clean AlN (10-10) facet, reaction InCH3(g) → InCH3* (adsorption of a growth species), cell cross-section 1.23 nm² parallel to the surface by RPBE//r2SCAN+rVV10 (remark: not checked against measurements) -> energy of the adsorbed system relative to the separated surface and adsorbate -1.37 eV